Calculated properties

compound & symmetry & method & reflectance dip wavelength [nm] & dip reflectance [%] \\
\hline
rhombohedral Co2NiPtAl4 & R-3m & r²SCAN & 660 & 36 \\